Simulation summary

According to N12-SX, orthorhombic HgZnSeTe (Pmn21, no. 31) has a computed electronic band gap of 0.44 eV.
At the DFT-r2SCAN level, hexagonal Au13In3 (P-6m2, no. 187) (remark: doubtful) shows a density of electronic states g(E) within roughly 0.4 eV on either side of the Fermi level of 0.275 states/eV per atom.
At the PET-OMat-S (machine-learned potential) level, a (110)-oriented surface of tetragonal ordered LaIn0.5Ga0.5 (P4/mmm, no. 123) (5.4 Å thick film) shows a γ_surf of 0.71 J m-2.
At the DFT-r2SCAN level, W substituting for Zr in ScZrGa4 (F-43m) (1 in 4) shows a unit-cell parameter a of 7.374 Å, an average of the 16 shortest interatomic distances from the doping site of 3.068 Å and a per-atom volume change ΔV/V_0 of -2.144 %.
At the DFT-PBEsol level, a (110)-oriented surface of tetragonal Co4Zn (I4/m, no. 87) (11.8 Å thick film) shows a γ_surf of 2.92 J m-2.
At the DFT-r2SCAN level, a neutral bismuth vacancy defect (v_Bi) in rhombohedral CaAuBi (R-3m, no. 166) (periodic cell with 24 atoms) shows an average nearest-neighbor outward relaxation at the defect site of -0.079 Å and a maximum change in position of a host atom of 1.204 Å.
At the DFT-HSE06 level, the (110) surface of FePt5 (P4/mmm) (7.7 Å film) (remark: doubtful: it includes the strain energy of another functional's geometry) shows a γ_surf of 2.01 J m-2.
According to DFT-r2SCAN, a neutral magnesium vacancy defect (v_Mg) in tetragonal MgCoB (P4/nmm, no. 129) (periodic cell with 24 atoms) has a density of electronic states g(E) within roughly 0.4 eV on either side of the Fermi level of 0.342 states/eV per atom.
At the DFT-PBEsol level, a (10-10)-oriented surface of hexagonal Mg6RhBi2 (P-62m, no. 189) (7.0 Å thick film) shows a γ_surf of 0.54 J m-2.
According to DFT-HSE06, tetragonal Sr3Ca4Zn (P4/mmm, no. 123) has a density of electronic states g(E) within roughly 0.2 eV on either side of the Fermi level of 0.970 states/eV per atom.
According to OFR2, Ba3PbCu4Te8 (I4mm) (remark: doubtful: it includes the strain energy of another functional's geometry) has a mixing energy relative to BaCuTe2 and PbCuTe2 in the P4/nmm structure of -4.164 meV atom⁻¹.
According to DFT-PBEsol, cubic SnSiC4N8 (P-43m, no. 215) (remark: doubtful) has a m_h* (harmonic average over directions) of 1.410 m_0.
At the DFT (LDA) level, a neutral magnesium-on-indium antisite (Mg_In) (next to 1 Al, 4 In and 7 Mg) in orthorhombic Mg5In6Al (Immm, no. 71) (36-atom supercell, referenced to the pure elements) (remark: doubtful: it includes the strain energy of another functional's geometry) shows a defect formation energy of 0.04 eV.
At the SCAN+rVV10 level, orthorhombic CoIr2Ni3GeSi5 (Pmm2, no. 25) shows a density of electronic states g(E) within roughly 0.4 eV on either side of the Fermi level of 0.283 states/eV per atom, a spin polarization around the Fermi energy of -11.04 % and a largest atomic spin magnetic moment of 0.699 μB.
At the DFT-HSE06 level, orthorhombic Ca2ZnO3 (Immm, no. 71) shows a computed lowest direct bandgap of 4.667 eV.
According to DFT-HSE06, a (100)-oriented surface of tetragonal cesium monouranate (Cs2UO4) (I4/mmm, no. 139) (8.7 Å thick film) has a γ_surf of 0.42 J m-2.